DFT results

compound, system, method, remark, reaction energy (from the separated reactants to the adsorbed products) [eV]
clean Mo(110), "reaction MoO2Br2 → MoO2Br* + Br* at a full inhibitor layer of bis(dimethylamino)dimethylsilane (bound by SiMe2(NMe2)2 → SiC6H17N2* + ½ H2; 2.0 per nm²), 1.54 nm² cell", optB88-vdW//r2SCAN+rVV10, "not checked against measurements; the inhibitors move aside, over an unknown barrier", -4.43
clean Ru(0001), "reaction HfCp2Me2 → Hf(C5H5)Me2* + C5H5* (HfCp2Me2 = bis(cyclopentadienyl)dimethylhafnium), 1.01 nm² cell", RPBE//r2SCAN+rVV10, not checked against measurements, -0.38